[ωB97X-D3(BJ)] gaseous Hf(NMe2)3(SMe)⁻, doublet, anion of: tris(dimethylamido)(methanethiolato)hafnium (remark: the ion is at best metastable): max. Hirshfeld spin on one NMe2 ligand = 0.11, Hirshfeld spin population on the methanethiolato ligand = 0.14